Ba3CuSb2O9 (Cc) by r²SCAN+U → largest spin moment within a sphere 0.69 μB, best other order less best altermagnet -4.9 meV per magnetic atom
Ta3PuTl2O12 (R-3m, no. 166) by r²SCAN+U → net magnetic moment 0.0 μB/atom
SnRu4Ta3 (Pmmm, no. 47), 119Sn Mössbauer spectrum by r²SCAN → isomer shift against CaSnO3 or SnO2 (Sn) 1.29 mm/s, quadrupole splitting (Sn) -0.53 mm/s, field gradient Vzz (Sn) 5.99 ×10²¹ V/m², field gradient's asymmetry (Sn) 0.65
Mg2HfPd2 (Cmmm) by r²SCAN → unscreened plasma energy of free electrons 5.59 eV, least unscreened plasma energy over polarisations 5.36 eV, lowest plasmon 10.89 eV, plasmonic quality −ε1/ε2 at 633 nm 0.77, sunlight absorbed by an opaque piece 35 %, daylight through a 10 nm film 44 %